ilmenite-type VCuO3 (No. 148), Sr_V defect, site fraction 1/8 by HSE06 -> calculated ε(lowest unoccupied) − ε(highest occupied) 0.867 eV, total spin magnetic moment of the cell 3 μ_B, largest atomic spin magnetic moment 0.721 μ_B
AlZn2Y4Mg (No. 166), (10-10) facet, 7.3 Å thick film by HSE06 -> workfunction 3.33 eV
NaIBr2 (P63/mmc) by r2SCAN+D3(BJ) -> ΔEf -1.14 eV per atom
Ir3Nb2Mg (No. 123), Ir_Mg[0] defect, 24-atom supercell by HSE06 -> density of states within about 0.4 eV of the Fermi energy 0.724 states/eV per atom
AlPtMo6 (No. 115), Al_Pt[0] defect, 32-atom supercell by PBEsol -> density of states within about 0.4 eV of the Fermi energy 0.677 states/eV per atom
LaAgSeTe (R-3m) by mBEEF (remark: doubtful: it includes the strain energy of another functional's geometry) -> ΔEf -1.35 eV per atom
Co2TmGe2 (No. 139), (100) facet, 3.9 Å thick film by PBEsol -> surface energy 1.76 J/m²
YNa2KCl6 (No. 148) by PET-MAD-S 1.6+D3(BJ) (machine-learned potential) -> ΔEf -2.41 eV per atom
Al3Pd2Co (No. 123) by PET-OMat-S (machine-learned potential) -> volume per atom 13.6 Å³/atom
RhZn2Al6 (P31m), neutral Zn-on-Al antisite (13-fold site), 27-atom cell, from the pure elements by r2SCAN+D3(BJ) -> formation energy E_f 0.21 eV
CoSe (R-3m), sheet, 4 layers by LDA -> density of states within about 0.2 eV of the Fermi energy 0.956 states/eV per atom
Al3ZnAg4La2 (No. 21) by HSEsol -> density of states within about 0.4 eV of the Fermi energy 0.549 states/eV per atom
VHf2Ge2 (No. 127) by HSE06 -> ΔEf -0.67 eV per atom
Hf2S (No. 164), (11-20) facet, 5.1 Å thick film by HISS+SOC -> calculated band gap 0.00 eV
Nb3B2 (No. 127), Al_Nb defect (6-fold site), site fraction 1/18 by r2SCAN -> energy of substitution 2.43 eV
InAu2Dy (No. 225) by PBEsol -> ΔEf -0.70 eV per atom
SnHf2S5Se, V_Hf[0] defect (next to 6 S) in a sheet, 27-atom supercell by HSE06 (remark: doubtful) -> EA 4.93 eV
AlMg2NaSe4 (No. 121), (100) facet, 15.7 Å thick film by r2SCAN -> EA 3.70 eV
ThNa2F6 (No. 162), (11-20) facet, 8.4 Å thick film by r2SCAN -> EA 1.61 eV
NiMoAs (No. 189) by HSE06 -> density of states within about 0.4 eV of the Fermi energy 0.511 states/eV per atom
SnLaMg (No. 129), V_La[0] defect, 24-atom supercell by HSE06 -> density of states within about 0.4 eV of the Fermi energy 0.504 states/eV per atom
SnCu2S3, (010) slab, ≈11-Å-thick layer, indices in the ordered crystal's lattice basis by HSE06 -> valence band maximum below the vacuum level 5.35 eV
SbP (No. 2), isolated sheet, number of layers: 4 by LDA -> density of states within about 0.2 eV of the Fermi energy 0.168 states/eV per atom
Zn8Rh (No. 139), (110) facet, 11.5 Å thick film by PBEsol (remark: doubtful) -> density of states within about 0.2 eV of the Fermi energy 0.340 states/eV per atom